First-principles data

At the PBEsol level, a H_N center (site 2 of 2) in CrWN2 (chromium tungsten nitride) [Cm, no. 8] (site fraction 1/16) shows a mean density of states in a window of roughly ±0.4 eV centred on EF of 0.466 states/eV per atom, a DOS spin polarization near EF of 0.37 %, a total spin moment ms of the cell of 1.191 Bohr magnetons and a largest local magnetic moment (spin contribution) of 2.060 Bohr magnetons.

In experiments on Mn2GeS4 (orthorhombic, Pnma), the ordered moment is 4.7 μB (for Mn, 4.2 K). According to HSE06, Mn2GeS4 [I41/amd] (remark: doubtful: the run may have ended in a false, metastable or unconverged electronic or spin state) has a largest local magnetic moment (spin contribution) of 2.880 Bohr magnetons.

According to LDA, MnNi5Ga2 [Fmmm] has a mean density of states in a window of roughly ±0.4 eV centred on EF of 0.806 states/eV per atom, a DOS spin polarization near EF of 12.42 % and a largest local magnetic moment (spin contribution) of 3.221 Bohr magnetons.

According to HSE06, a (10-10)-oriented surface of CdZn2Se3 (cadmium zinc selenide) [P31m, no. 157] (6.1-Å-thick slab) has a calculated lowest direct band-gap energy E_dir of 2.863 eV.